crystal  symmetry  case  theory  remark  smallest-magnitude principal value of the ³¹P hyperfine tensor [MHz]  intermediate-magnitude principal value of the ³¹P hyperfine tensor [MHz]  ³¹P A-tensor principal component of greatest magnitude [MHz]
zinc-blende gallium(III) phosphide  F4̄3m  Sb substitutional on Ga, charge -1, spin 1/2, about C3v symmetry, nucleus: P with 4 Ga at 2.36 to 2.37 Å, 6.65 Å from the atom with the most spin, mean of 3 alike  HSE06  the isotropic part lacks core polarization  27.7  28.9  35.0
zircon (ZrSiO₄)  -  defect pair of a Zr vacancy defect and a P substitutional on Si, charge 0, spin 1/2, about C1 symmetry, nucleus: P with 4 O at 1.50 to 1.57 Å, part of the defect, 3.28 Å from the atom with the most spin  HSE06  this charge is never the stable one; the isotropic part lacks core polarization  0.63  -1.49  -1.66